{"compound": "non-crystalline In–Ga–Zn oxide with [In]:[Ga]:[Zn] = 1:3:2", "system": "O atom (bonded to 3 Ga; 2.75 Å from the defect) at interstitial H (charge -1; as H on metal; nearest metals In at 1.9 Å, Ga at 1.9 Å, Zn at 2.0 Å, Ga at 3.1 Å and Ga at 3.3 Å)", "method": "HSE06 on r2SCAN geometries", "remark": "such values missed their lab check; a learned potential made the glass; usually not the lowest form at this charge", "NQCC C_Q for ¹⁷O [MHz]": 6.05}
{"compound": "wurtzite GaN", "space_group": "P6₃mc", "system": "(Fᵢ + P_{N}) complex, total magnetic moment 0 μB for q = +3 and 1 μB for q = +2, metastable configuration at q = +2", "method": "DD-r2SCAN + one-dimensional multiphonon theory with HSE06 coupling", "remark": "it has rearranged away from the named sites; one charge is never the lowest (negative U); from an extrapolated curve; near or past the s-wave limit, so it only shows fast capture; such values missed their lab check badly, and real capture can be far faster", "electron capture cross-section σ_n at room temperature via direct multiphonon emission, defect charge q = +3 before capture [cm²]": 6.4e-12}
{"compound": "complex between the products Rh(PH₂)(CO)₂ and CH₃CHCH₂ of the gas-phase Rh(CH₂CHCH₂)(CO)₂ + PH₃ protolysis", "system": "singlet state", "method": "r2SCAN-D4//ωB97X-D3(BJ)", "remark": "not checked against measurements", "H_rel (298 K, separated reactants as zero) [kJ mol⁻¹]": -44.1}
{"compound": "amorphous oxide of In and Zn in the atomic ratio 2:1", "system": "In atom (with a share of the trapped electrons; neighbours O at 2.14, 2.15, 2.15 and 2.21 Å; nearest metal In at 2.73 Å; 2.3 Å from the defect) at an O vacancy holding one H (charge -1; as H on metal; the missing O was bonded to 3 In; nearest metals In at 1.7 Å, In at 2.3 Å, In at 2.5 Å, In at 3.0 Å and In at 3.0 Å)", "method": "DFT-r2SCAN", "remark": "a learned potential made the glass; the structure isn't a minimum in HSE06; it may ionize in a larger cell; metals trap two of the electrons, and in HSE06 such forms are almost never as stable as charge +1", "excess s-electron population in the atomic sphere over that of the same atom in the absence of the defect": 0.10}
{"compound": "clean TiN(100)", "system": "Si atom (in I3Si; bonded to 3 I, and to Ti of the surface) of reacted SiI4 (split into I3Si (on Ti) and I (on Ti)), adsorbed at a surface density of 0.86 × 10¹⁴ per cm²", "method": "r2SCAN ΔSCF on r2SCAN+rVV10 geometries", "remark": "not checked against measurements; other products may be lower", "work-function-corrected Si 2p3/2 binding energy shift vs. Si with 4 bonded I neighbours in SiI₄ vapour (Φ of the adsorbate-free surface added) [eV]": -5.06, "Si 2p3/2 binding-energy shift excluding final-state relaxation, with the pre-adsorption surface work function added (reference: Si bonded to 4 I in gas-phase SiI₄) [eV]": -2.87, "final-state (FS) term of the Si 2p3/2 CLS (ref. Si bound to 4 I in SiI₄ gas, adsorbate-free surface WF added) [eV]": -2.19}
{"compound": "triclinic ordered GeSe₀.₂₅S₀.₇₅", "space_group": "P1̄", "system": "Rh_{Ge} center, chemically ordered alloy, 2i lattice site, coordination shell of 2 S and 1 Se with mean radius 2.48 Å", "method": "G0W0 from r2SCAN + r2SCAN+rVV10 relaxation energies", "remark": "a lower state may be missing; less sure for a partly filled d or f shell; not converged with the cell's size; not checked against measurements", "ε(+/0) − E_v [eV]": 0.53, "ε(0/-) − E_v [eV]": 0.86}
{"compound": "initially unpassivated rhodium (111) surface with oxygen adsorbed to an areal density of 16.1 atoms/nm²", "system": "reaction H2O(g) → O(surface) + H2(g), A = 0.75 nm² per surface cell", "method": "r2SCAN+rVV10", "remark": "this method missed its lab check; r2SCAN+rVV10's magnetism here may be an artefact", "mean differential reaction energy over the range from zero to this coverage [eV]": 0.98}
{"compound": "Sb2Te3", "system": "recoiling Sb atom, tetradymite structure, bonded to 6 Te, 140-atom cell at 0 K, at r2SCAN+rVV10's lattice, kicked along [-0.84 1 -0.16 -0.28], 14° from pointing at a bonded neighbour, on a line that passes 0.8 Å from the Te atom 3.1 Å ahead, one trajectory after a recoil of 10.9 eV", "method": "r2SCAN molecular dynamics", "PE at 863.25 fs, referenced to the perfect lattice [eV]": 3.78}
{"compound": "dried non-crystalline SiO₂ with strained, surface-exposed Si and free OH at an areal density of 1.4 nm⁻²", "system": "C atom (bonded to H, 2 C and Zr; one of 5 alike) of intact adsorbed ZrCp(NMe2)3, adsorbed at a surface density of 0.69 × 10¹⁴ per cm²", "method": "PBEsol ΔSCF on r2SCAN+rVV10 geometries", "remark": "its lab check passed, but had no case like this; one small patch, and a learned potential made the glass; the surface is metastable, as it has a lower form; partly dissociated, with a bond stretched by over 18%; at best metastable, as a reacted form is lower", "binding energy E_b of the carbon 1s level with respect to the vacuum level of the surface without adsorbates (calibrated to one measured line) [eV]": 291.19}
{"compound": "bare Pd(111)", "system": "ordered monolayer of the phosphonic acid C4H11O3P (R-PO(OH)2 → RPO3H* + ½ H2, R = butyl), 4.36 molecules per nm², 2 per cell", "method": "optB88-vdW on rev-vdW-DF2 geometries", "remark": "this kind of calculation missed its lab check; r2SCAN+rVV10's magnetism here may be an artefact; such changes were mostly too negative; noisy by about 0.05 eV", "overlayer-induced change in work function ΔW [eV]": -1.18}
{"compound": "interstitial H near the interface of pseudomorphic Si on Si0.75Ge0.25(001)", "system": "4.1 Å inside the Si₀.₇₅Ge₀.₂₅ from interface no. 1, bonded to 2 Si for the +1 charge state, to 1 Si for the -1 charge state", "method": "DFT-HSE06", "remark": "one site in one model; a metastable level; this method missed its lab check", "vertical charge transition level above the Si₀.₇₅Ge₀.₂₅ VBM (charge +1 → 0) [eV]": 0.77, "Franck-Condon shift in the final state of the +1 → 0 charge transition [eV]": 0.05, "vertical charge transition level above the Si₀.₇₅Ge₀.₂₅ VBM (charge 0 → +1) [eV]": 0.66, "Franck-Condon shift in the final state of the 0 → +1 charge transition [eV]": 0.05, "offset ΔQ of the potential energy minima in the configuration coordinate diagram, +1/0 [amu^½ Å]": 0.9}
{"compound": "HBr/m-ZrO₂(1̄11) at a coverage of 10.5 HBr per nm², starting from the clean surface", "system": "removal of one surface atom as ZrBr4(g), A = 1.33 nm² per surface cell", "method": "RPBE//r2SCAN+rVV10", "remark": "not checked against measurements; a rebuilt layer, which a real surface needn't reach; an upper bound", "removal energy at the easiest site found, with any ligands taken from the surface [eV]": -1.19}